Computed values

[HSE06 ΔSCF on r2SCAN+rVV10 geometries] amorphous HfO2 with 6.7 OH groups/nm², F atom (in CHF2; bonded to C) of reacted CF2 (turned into CHF2 (with H from the slab, on Hf and O)), adsorbed at an areal density of 0.84/nm² (remark: its lab check passed, but had no case like this; one small patch, and a learned potential made the glass; other products may be lower): core-level F 1s binding energy (from the vacuum level of the adsorbate-free surface, calibrated to one measured line) = 691.47 eV